Calculated properties

With PBE0-D3(BJ)//ωB97X-D3(BJ), we obtain for the gas-phase dissociative ionization e⁻ + InCl2(OPh) → InCl2⁺ + OPh + 2 e⁻ (remark: not checked against measurements) an Eth (thermochemical, 0 K) of 10.20 eV.
With HSE06 (partly with r2SCAN force constants) + T-matrix and Boltzmann transport, we obtain for a Pt-on-Mg substitution in rocksalt MgO (charge +2, no free-carrier scattering, 1e20 defects/cm³) (remark: the same calculation in r2SCAN missed its lab check on dopants that give free carriers; the defect's scattering is probably a little low) a lattice thermal conductivity κL at 300 K for a boundary mean free path of 20 nm of 15.9 W m⁻¹ K⁻¹, a lattice thermal conductivity κL at 300 K for a boundary mean free path of 100 nm of 23.3 W m⁻¹ K⁻¹ and a lattice thermal conductivity κL at 300 K for a boundary mean free path of 1000 nm of 29.5 W m⁻¹ K⁻¹.
Calculations on a Zn atom (bonded to 4 O at 1.94 to 2.03 Å) in amorphous In-Ga-Zn oxide (In:Ga:Zn = 5:1:3) (defect-free, quenched sample 3) with HSE06 on r2SCAN geometries (remark: such values missed their lab check; a learned potential made the glass) yield a QCC C_Q for Zn-67 of 21.4 MHz.
Calculations on the reaction [C2F3O2]* + Mo(CO)6 → [C2F3O2]Mo(CO)5* + CO at a full inhibitor layer of CF3COOH (bound by CF3COOH + OH* → C2O2F3* + H2O; 3.6 per nm²) on amorphous Al2O3 film surface with an areal OH density of 7.2/nm² (1.11 nm² cell, gas at 10 Pa) with transition-state theory on optB88-vdW//r2SCAN+rVV10 (remark: not checked against measurements; an unconfirmed saddle; one patch of a glass that a learned potential made; the separated products may be too high; the slab has a lower form; with estimated vibrations) yield a log10 of the net rate per site in s⁻¹ at 150 °C, ignoring competing reactions of -9.3, a log10 of the net rate per site in s⁻¹ at 250 °C, ignoring competing reactions of -7.5 and a log10 of the net rate per site in s⁻¹ at 350 °C, ignoring competing reactions of -6.3.
With ωB97X-D3(BJ), we obtain for gaseous GaCl2(NHtBu)⁺ (doublet, cation of: (tert-butylamido)dichlorogallium) (remark: the ion is at best metastable) a Hirshfeld charge on Ga of 0.61 e, a charge on each chlorine atom by Hirshfeld partitioning of -0.10 e, a Hirshfeld charge on the tert-butylamido ligand of 0.58 e, a Hirshfeld spin population on the Ga atom of 0.03, a Hirshfeld spin population on each Cl atom of 0.01 and a Hirshfeld spin population on the tert-butylamido ligand of 0.95.
With harmonic transition-state theory on RPBE//rev-vdW-DF2, we obtain for the elementary step CH2N* → HCN* + H* on the Si-terminated (011) surface of PtSi (axes b < a < c) a log10(kf/s⁻¹) at 200 °C of 2.3, a log10(kf/s⁻¹) at 300 °C of 4.2, a log10(kf/s⁻¹) at 400 °C of 5.5 and a log10 of the backward rate constant in site⁻¹ s⁻¹ at 300 °C and unit coverages of 5.5.
With r²SCAN, we obtain for heavily germanium-doped GaAs (F-43m, 1.4×10²¹ dopant atoms/cm³ on 6.25% of the arsenic sites) (periodic array of neutral dopants, at the undoped r2SCAN lattice, no spin-orbit coupling) (remark: the same calculation in HSE06 missed its lab check) an absorption-edge blueshift of 0.557 eV, an optical (conductivity) effective mass of holes of 0.422 m0 and a bare free-carrier plasmon energy of 2.12 eV.
With RPBE on rescaled rev-vdW-DF2 geometries, we obtain for a single boron atom substituted into the ruthenium lattice 3.0 Å beneath the (10-10) face (remark: the same calculation in rev-vdW-DF2 missed its lab check on pure metals) a formation energy of substitutional B at the Ru site relative to BH3(g) − 3/2 H2(g) and Ru(s) of 1.12 eV and a segregation energy relative to the equivalent site 4.6 Å below the surface (negative if this site is favored) of 0.03 eV.
Calculations on the gas-phase reaction ScCl2(OtBu) → ScCl2 + OtBu with a collision-limit estimate on ωB97M(2)//PBE0-D3(BJ) (remark: not checked against measurements) yield a log10 of the upper limit to the high-pressure-limit rate constant (s⁻¹) at 200 °C of -37.4, a log10 of the upper limit to the high-pressure-limit rate constant (s⁻¹) at 300 °C of -27.6 and a log10 of the upper limit to the high-pressure-limit rate constant (s⁻¹) at 400 °C of -20.7.
With rev-vdW-DF2, we obtain for the rearrangement of Hf(NH)I* into Hf(HI)N* on the Hf/N termination of HfN(100) (remark: the program warned about an electronic state) a length of the breaking N-H bond in the transition state of 3.03 Å, a d(I–H) at the transition state for the incipient bond of 1.65 Å, a rigid-slab imaginary frequency at the first-order saddle point, given as a positive number of 239 cm^-1, a q_Bader(ads) at the TS of -0.40 e and an E_ZPE(TS) − E_ZPE(IS) of -0.14 eV.
Calculations on a Zn atom (bonded to 4 O; 3.15 Å from the defect) at interstitial H (charge +1; as a hydroxyl; nearest metals Zn at 2.5 Å, Zn at 2.5 Å, Zn at 2.5 Å, In at 2.6 Å and Zn at 3.1 Å) in amorphous In-Ga-Zn oxide (In:Ga:Zn = 1:3:6) with LAK on r2SCAN geometries (remark: such values missed their lab check; a learned potential made the glass) yield a QCC C_Q for Zn-67 of -16.9 MHz.
Calculations on Ti on C's site in 4H-SiC in P63mc (4H polytype, hexagonal (h) C site, charge +2, Ti relaxed off the site, like an interstitial beside a vacancy, no free-carrier scattering, 1e20 defects/cm³, averaged over directions) with r2SCAN + T-matrix and Boltzmann transport (remark: this method missed its lab check on dopants that give free carriers; the defect's scattering is probably a little low) yield a lattice thermal conductivity κL at 300 K including only the force-constant perturbation of the defect of 175 W m⁻¹ K⁻¹.
Calculations on polar orthorhombic (Pca2_1) HfO2, Y on 12.5% of cation sites, Si on 6.25% of cation sites, compensating O vacancies on 3.12% of O sites (stress-free, one quasi-random Hf26Y4Si2O62 cell, lowest unconstrained path found for polarization reversal in 32 formula units) with GGA-PBEsol (remark: not checked against measurements; the polar phase is strongly distorted) yield a polarisation switching barrier of 96.8 meV per formula unit.
Calculations on the reaction O-H* + HfCp2Me2 → O-Hf(C5H5)2Me* + CH4 (HfCp2Me2 = bis(cyclopentadienyl)dimethylhafnium) on amorphous HfO2 film surface with an areal OH density of 6.7/nm² (1.19 nm² cell) with r2SCAN+rVV10 (remark: one patch of a glass that a learned potential made) yield a dTS(H–C) of the bond formed in the reaction of 1.52 Å, a dTS(Hf–O) of the bond formed in the reaction of 2.18 Å, an O–H separation at the saddle point for the bond that breaks of 1.11 Å, a Hf–C separation at the saddle point for the bond that breaks of 2.63 Å, a lower bound for the imaginary normal-mode frequency of the first-order saddle point of 505 cm^-1 and a ZPE correction to the transition-state energy, relative to the separated reactants of -0.01 eV.
Calculations on gaseous AlEt with ωB97M-V//PBE0-D3(BJ) yield a ground-state 2S+1 of 1.
Calculations on MoO2Cl2 adsorbed on a full inhibitor layer of (dimethylamino)trimethylsilane (bound by SiMe3(NMe2) + H* → SiC3H9* + C2H7N; 3.4 per nm²) on Si(100)-(2×1), with one OH and one H on each dimer, and every OH on the same side of the row (1.18 nm² cell, gas at 10 Pa) with transition-state theory on r2SCAN+rVV10 (remark: not checked against measurements; with estimated vibrations) yield a lg θeq for molecular adsorption at 400 °C, with no reactions considered of -10.9.
With rev-vdW-DF2, we obtain for a 5-atom Ir cluster on clean beta-phase Si3N4(0001) (unreacted with the surface) (remark: the same calculation in r2SCAN+rVV10 missed its lab check; the surface is metastable, as it has a lower form; the flat form isn't level) an energy of the heaped or upright form less the flat-lying form of 0.14 eV.
Calculations on the gas-phase abstraction Ru(acac)2(CO)2 + H → Ru(CH3C(O)CHC(CH2)O)(acac)(CO)2 + H2 (acac: acetylacetonate) with transition-state theory with Eckart tunneling on ωB97M-V//ωB97X-D3(BJ) (remark: not checked against measurements) yield a base-10 logarithm of the high-pressure-limit probability of reaction per collision at 100 °C of -6.2, a base-10 logarithm of the high-pressure-limit probability of reaction per collision at 200 °C of -5.5, a base-10 logarithm of the high-pressure-limit probability of reaction per collision at 300 °C of -4.9 and a base-10 logarithm of the high-pressure-limit probability of reaction per collision at 400 °C of -4.5.
With LAK on r2SCAN geometries, we obtain for an In atom (neighbours O at 2.06, 2.11, 2.17 and 2.18 Å; nearest metal Ga at 3.01 Å; 1.95 Å from the defect) at an O vacancy (charge +1; the missing O was bonded to 3 In; nearest metals In at 1.9 Å, In at 2.0 Å, In at 2.6 Å, Ga at 2.9 Å and In at 3.1 Å) in low-density non-crystalline InGaZnO4 (mass density 5.53 g/cm³) (remark: not checked against measurements; a learned potential made the glass; the isotropic part lacks core polarization; this form is never the stable one in HSE06) an A_iso(¹¹⁵In) of 1382 MHz, a principal value of A(¹¹⁵In) with the smallest magnitude of 1319 MHz, a second-strongest principal hyperfine coupling to the indium-115 nucleus of 1324 MHz and a largest-magnitude eigenvalue of the In-115 hyperfine matrix of 1503 MHz.
With B2GP-PLYP-D3(BJ)//ωB97X-D3(BJ), we obtain for gaseous RhF5⁺ (quartet, cation of: rhodium pentafluoride) an electronic energy difference E(doublet) − E(quartet) of 1.05 eV.
With r²SCAN, we obtain for a Ga atom (bonded to 4 O; 2.98 Å from the defect) at interstitial H (charge -1; as a hydroxyl; nearest metals In at 2.4 Å, Ga at 2.5 Å, In at 2.5 Å, In at 2.7 Å and Ga at 3.0 Å) in amorphous In-Ga mixed oxide with a molar In-to-Ga ratio of 1:1 (remark: such values missed their lab check; a learned potential made the glass; metals trap two of the electrons, and in HSE06 such forms are almost never as stable as charge +1; includes a lasting rearrangement of the glass) a NQCC C_Q for Ga-71 of -13.3 MHz and a quadrupolar asymmetry parameter ηQ of 0.52.
Calculations on the reaction N2H4* → 2 NH2* on Rh(111) with rev-vdW-DF2 (remark: this method missed its lab check) yield an activation barrier relative to the adsorbed reactant of 0.39 eV and a transition-state level on the energy profile, with the gas-phase reactant as zero of -1.17 eV.
Calculations on an orthorhombic (Pca2_1) Hf0.5Zr0.5O2(001) ferroelectric capacitor with W(110) electrodes at zero bias (8 cation planes thick, ordered alloy, bcc W strained to fit the film, abrupt single-domain model, polarization counted from cubic fluorite, with 1 O removed for each outermost cation at its top interface, polarized toward the top interface) with r2SCAN+rVV10 (remark: not checked against measurements) yield a normal component of the zero-field polarization for the geometry of the film's central layers, measured from centrosymmetric cubic fluorite of 44.6 μC cm⁻², a D (mid-film) of 42.2 μC cm⁻², a mid-film ε⊥ (vs. bulk clamped to the film's in-plane lattice) of 0.3 % and a bulk value of the average out-of-plane cation–anion polar shift of 0.29 Å.
With r2SCAN+rVV10//rev-vdW-DF2, we obtain for the reaction SiCl3N(C(CH3)(NCH3))(CH3)* → Me-amd* + SiCl3* on Ni/Si-terminated NiSi(111) (Me-amd: N,N'-dimethylacetamidinate) (remark: the same calculation in rev-vdW-DF2 missed its lab check; only an estimate, as no saddle converged) a transition-state level on the energy profile, with the gas-phase reactant as zero of -0.70 eV.